At the r2SCAN on r2SCAN+rVV10 geometries level, an O atom (bonded to C and Sn) of intact adsorbed Sn(OMe)4 on bare Cu(111) slab (adsorbed at an areal density of 1.14/nm²) (remark: partly dissociated, with a bond stretched by over 18%) shows a ground-state QTAIM charge of O of -1.17 e.
At the r2SCAN on r2SCAN+rVV10 geometries level, a surface O atom (bonded to H and 2 Hf; donating an H bond to F; 0.4 Å below the adsorbate-free surface's top heavy atom) beside reacted MoF6 (split into F5Mo (on O) and F (on Hf)) on aminated m-HfO2(001) with 3.8 bridging NH2/nm² and 3.8 bridging OH/nm² (adsorbed at an areal density of 0.95/nm²) (remark: the surface is metastable, as it has a lower form; other products may be lower) shows a ground-state QTAIM charge of O of -1.33 e and a Q_Bader of O (final state, incl. core-hole charge) of -0.99 e.
At the r2SCAN on r2SCAN+rVV10 geometries level, an O atom (bonded to C, and to Si of the surface; O-C 1.34 Å, O-surface Si 1.65 Å) of intact adsorbed dicobalt hexacarbonyl tert-butylacetylene on adsorbate-free β-Si3N4(0001) (adsorbed at an areal density of 0.67/nm²) (remark: the surface is metastable, as it has a lower form; partly dissociated, with a bond stretched by over 18%; at best metastable, as a reacted form is lower; a bond of the surface opens) shows a ground-state QTAIM charge of O of -1.39 e, a Q_Bader of O (final state, incl. core-hole charge) of -0.81 e and a Bader electrons gained by the adsorbate upon core-hole creation (overestimates the charge transfer) of 0.33.
According to DFT-r2SCAN, nickel on the gallium site in beta-gallia (charge +1, on the Ga site with 6 O at 1.94 to 2.07 Å, atom: O with 2 Ga at 1.88 to 1.99 Å and 1 Ni at 1.89 Å, 1.9 Å from the defect) has an O Bader charge q (ground state) of -1.11 e and a Δq_Bader(O) relative to the pristine bulk of 0.19 e.
At the DFT-r2SCAN level, aluminum on the germanium site complexed with antimony on the germanium site in argutite (germanium oxide) (q = 0) shows a 2-atom average of the O net atomic charge (Bader) at 1.2 Å from the defect center of -1.36 e, a 2-atom average of the O net atomic charge (Bader) at 2.4 Å from the defect center of -1.36 e, a 2-atom average of the O net atomic charge (Bader) at 2.5 Å from the defect center of -1.30 e, a 2-atom average of the O net atomic charge (Bader) at 3.1 Å from the defect center of -1.39 e, a 2-atom average of the O net atomic charge (Bader) at 3.2 Å from the defect center of -1.29 e and a 2-atom average of the O net atomic charge (Bader) at 3.7 Å from the defect center of -1.30 e.
At the DFT-r2SCAN level, aluminum on the zirconium site complexed with tungsten on the hafnium site in HfZrO4 (HZO) (Pc) (polar orthorhombic phase, Hf and Zr in alternate (001) planes, charge +1, atom: O with 1 W at 1.88 Å, 1 Zr at 2.11 Å and 1 Hf at 2.24 Å, 1.9 Å from the defect) shows an O Bader charge q (ground state) of -1.15 e and a Δq_Bader(O) relative to the pristine bulk of 0.19 e.
According to r2SCAN on r2SCAN+rVV10 geometries, a surface O atom (bonded to H and Ti, and to Ga of the adsorbate; donating an H bond to O; 0.1 Å below the adsorbate-free surface's top heavy atom) beside the adsorbed product of the step O-H* + GaMe3 → O-GaMe2* + CH4 on hydroxylated anatase TiO2(001), with 4.7 terminal OH per nm² (coverage 0.78 per nm²) (remark: the real surface's full reconstruction is left out; the product may have lower forms) has a ground-state QTAIM charge of O of -1.28 e and a Q_Bader of O (final state, incl. core-hole charge) of -0.81 e.
According to DFT-r2SCAN, tin on the silicon site complexed with the sodium interstitial in α-quartz silicon dioxide (P3221) (q = +1) has an O Bader charge (one atom, 3.0 Å from the defect center) of -1.64 e, a Si Bader charge (one atom, 3.3 Å from the defect center) of 3.25 e, a Si Bader charge (one atom, 3.4 Å from the defect center) of 3.25 e, an O Bader charge (one atom, 3.4 Å from the defect center) of -1.64 e, an O Bader charge (one atom, 3.6 Å from the defect center) of -1.42 e and an O Bader charge (one atom, 4.0 Å from the defect center) of -1.64 e.
At the r2SCAN on r2SCAN+rVV10 geometries level, a surface O atom (bonded to Ir, and to Ti of the adsorbate; 0.8 Å above the adsorbate-free surface's top heavy atom) beside intact adsorbed TiI4 on Ir(111), with a quarter layer of O in fcc hollows (2×2) (coverage 0.98 per nm²) (remark: at best metastable, as a reacted form is lower; a bond of the surface opens) shows a ground-state QTAIM charge of O of -0.90 e and a Q_Bader of O (final state, incl. core-hole charge) of -0.65 e.
According to r2SCAN on r2SCAN+rVV10 geometries, a surface O atom (bonded to 5 La; 3.3 Å below the adsorbate-free surface's top heavy atom) beside reacted Cl2 (split into 2 × Cl (on La)) on hydroxylated hexagonal La2O3(0001), with 10.0 OH per nm² (coverage 0.83 per nm²) (remark: one of several forms of this termination; the surface is metastable, as it has a lower form; other products may be lower) has a ground-state QTAIM charge of O of -1.38 e.
According to DFT-r2SCAN, lanthanum on the aluminum site complexed with yttrium on the aluminum site in α-aluminium oxide (q = 0) has a 2-atom average of the O net atomic charge (Bader) at 3.0 Å from the defect center of -1.62 e, an O Bader charge (one atom, 3.3 Å from the defect center) of -1.67 e, an O Bader charge (one atom, 3.5 Å from the defect center) of -1.58 e, a net Bader charge of one oxygen atom located 3.6 Å from the center of the defect, for the lower-valued of 2 kinds of site there of -1.68 e, an O Bader charge averaged over 2 atoms of the type with the higher signed value among 2 types 3.6 Å from the defect center of -1.61 e and an O Bader charge (one atom, 4.1 Å from the defect center) of -1.62 e.
According to r2SCAN on r2SCAN+rVV10 geometries, an O atom (in C4MoO4; bonded to C, and to 3 Ti of the surface; one of 3 alike) of reacted Mo(CO)6 (split into C4MoO4 (on Ti), C (on Ti), O (on Ti) and CO (on Ti)) on bare Ti(0001) (coverage 0.84 per nm²) (remark: other products may be lower) has a ground-state QTAIM charge of O of -1.24 e, a Q_Bader of O (final state, incl. core-hole charge) of -0.79 e, a Bader electrons gained by the adsorbate upon core-hole creation (overestimates the charge transfer) of 0.71 and a range of initial-state O 1s core-level shifts among like atoms (max − min) of 0.12 eV.
According to r2SCAN on r2SCAN+rVV10 geometries, a surface O atom (bonded to H and 3 Y; 0.6 Å below the adsorbate-free surface's top heavy atom) beside reacted EtSH (split into C2H5S (on Y) and H (on O)) on hydroxylated bixbyite Y2O3(111) substrate with 3.1 × 10¹⁴ bridging OH groups/cm² (adsorbed at an areal density of 0.52/nm²) (remark: other products may be lower) has a ground-state QTAIM charge of O of -1.42 e and a Q_Bader of O (final state, incl. core-hole charge) of -0.93 e.
According to r2SCAN on r2SCAN+rVV10 geometries, an O atom (bonded to Ru, and to Si of the surface; one of 2 alike) of intact adsorbed RuO4 on chlorine-passivated Si0.5Ge0.5(100)-2×1 surface (one Cl on each dimer atom) (adsorbed at an areal density of 0.82/nm²) (remark: one random arrangement of the alloy; at best metastable, as a reacted form is lower; a bond of the surface opens) has a ground-state QTAIM charge of O of -1.19 e and a range of initial-state O 1s core-level shifts among like atoms (max − min) of 0.08 eV.
According to r2SCAN on r2SCAN+rVV10 geometries, a surface O atom (bonded to 2 H and Zn; donating an H bond to Cl, donating an H bond to O; 0.7 Å above the adsorbate-free surface's top heavy atom) beside reacted SiHCl3 (split into Cl2HSi (on O) and Cl (on Zn)) on ZnO(0001) (wurtzite, hydroxylated, 5.6 bridging OH/nm²) (adsorbed at an areal density of 0.92/nm²) (remark: the slab has an unscreened polarization field; other products may be lower) has a ground-state QTAIM charge of O of -1.33 e and a Q_Bader of O (final state, incl. core-hole charge) of -1.09 e.
At the DFT-r2SCAN level, gallium on the magnesium site complexed with the hydrogen interstitial in MgO (magnesia) (charge 0, atom: O with 1 Ga at 1.93 Å and 5 Mg at 2.14 to 2.20 Å, 1.9 Å from the defect) shows an O Bader charge q (ground state) of -1.57 e and a Δq_Bader(O) relative to the pristine bulk of 0.10 e.
At the r2SCAN on r2SCAN+rVV10 geometries level, an O atom (bonded to W, and to Ti of the surface) of intact adsorbed WOCl4 on clean (100)-oriented TiN surface (adsorbed at an areal density of 0.86/nm²) shows a ground-state QTAIM charge of O of -0.99 e, a Q_Bader of O (final state, incl. core-hole charge) of -0.70 e and a Bader electrons gained by the adsorbate upon core-hole creation (overestimates the charge transfer) of 0.90.
According to DFT-r2SCAN, yttrium on the zirconium site complexed with a missing oxygen atom in baddeleyite (zirconium oxide) (-1 charge state, on the oxygen site with 3 zirconium neighbors between 2.05 and 2.16 Å) (remark: the vacancy's electrons may be shared out unevenly) has a 2-atom average of the O net atomic charge (Bader) at 3.6 Å from the defect center of -1.35 e and a Zr Bader charge (one atom, 4.1 Å from the defect center) of 2.65 e.
At the DFT-r2SCAN level, hafnium on the aluminum site complexed with silicon on the aluminum site in rhombohedral perovskite lanthanum aluminum oxide (q = +2) shows an O Bader charge (one atom, 0.2 Å from the defect center) of -1.48 e, a 2-atom average of the O net atomic charge (Bader) at 2.5 Å from the defect center of -1.56 e, an average Bader charge of 2 O atoms 2.7 Å from the defect center (lower-valued of 2 types at that distance) of -1.56 e, an O Bader charge averaged over 2 atoms of the type with the higher signed value among 2 types 2.7 Å from the defect center of -1.45 e, a 2-atom average of the O net atomic charge (Bader) at 2.9 Å from the defect center of -1.45 e and an O Bader charge (one atom, 3.7 Å from the defect center) of -1.57 e.
At the r2SCAN on r2SCAN+rVV10 geometries level, an O atom (bonded to C and Si of the surface) of adsorbed atomic O on hydrogen-terminated 4H-SiC(000-1) with a single C–H bond on every outermost C atom (adsorbed at an areal density of 1.02/nm²) (remark: at best metastable, as a reacted form is lower; a bond of the surface opens) shows a ground-state QTAIM charge of O of -1.39 e, a Q_Bader of O (final state, incl. core-hole charge) of -0.81 e and a Bader electrons gained by the adsorbate upon core-hole creation (overestimates the charge transfer) of 0.42.
According to r2SCAN on r2SCAN+rVV10 geometries, an O atom (bonded to Mo, and to Si of the surface) of intact adsorbed MoOCl4 on bare CoSi2(111), ending in a Si-Co-Si trilayer (coverage 0.91 per nm²) (remark: partly dissociated, with a bond stretched by over 18%; at best metastable, as a reacted form is lower) has a ground-state QTAIM charge of O of -1.29 e, a Q_Bader of O (final state, incl. core-hole charge) of -0.85 e and a Bader electrons gained by the adsorbate upon core-hole creation (overestimates the charge transfer) of 0.70.